| crystal | space group | case | method | result |
|---|---|---|---|---|
| g-C₃N₄ | No. 187 | start: r²SCAN | GW (G₀W₀@r2SCAN) | computed band-gap energy 3.56 eV |
| Ca4Si9O19F6 | P2 | - | DFT (r2SCAN) | ε_s 6.7 |
| clinocervantite (O₂Sb) | - | - | DFT (r2SCAN) | effective hole mass m_h* along the direction of largest mass 6.37 mₑ; energy separation between the highest and second-highest valence bands at the VBM k-point 0.48 eV; closest approach in energy of the next band to the lowest conduction band in the vicinity of the CBM 1.18 eV; smallest separation ΔE_min to the next band for near-edge hole states 0.37 eV; average effective mass of the heavier carrier 1.87 mₑ; heavier-to-lighter carrier mean effective mass ratio 2.29 |
| CaCd₂Li₆O₆ | No. 148 | - | DFT (r2SCAN) | enthalpy of formation -1.95 eV atom⁻¹ |
| NaPdH2 | P4/mmm | - | DFT (r2SCAN) | enthalpy of formation -0.30 eV atom⁻¹ |
| ordered TlI₀.₅Br₀.₅ | No. 51 | - | hybrid DFT (HSE06) | computed band-gap energy 2.37 eV |
| Cu₃KSe₃ | No. 223 | - | DFT-PBEsol | atomic volume 21.6 Å3/atom |
| KNaSe3 | Cmc21 | - | r2SCAN+rVV10 | atomic volume 27.1 Å3/atom |